Simulation summary

Formula & Space group & System & Method & Formation energy [eV] \\
\hline
BeO & Pm-3n, no. 223 & neutral O_i, 48-atom cell, O-rich & r2SCAN meta-GGA & 1.8 \\
ZrAg2In & P4mm, no. 99 & neutral Ag_In, 32-atom cell, from the pure elements & r2SCAN meta-GGA & 0.5 \\
SnGe8Si3 & Cm & neutral Ge-on-Si antisite (next to 3 Ge and 1 Si), 24-atom cell, from the pure elements & r2SCAN meta-GGA & 0.0 \\
Ga5AlAsSb5 & P3m1, no. 156 & neutral V_Ga (site 2 of 5), 36-atom cell, from the pure elements & PET-OMat-S (machine-learned potential) & 1.9 \\